Formula  Symmetry  Case  Theory  WF [eV]
HfCoSi2(001) slab  Cmcm  3.9 Å slab  r²SCAN  4.6
Ta11W(010) slab  Cmmm  20.8 Å slab  HISS  5.0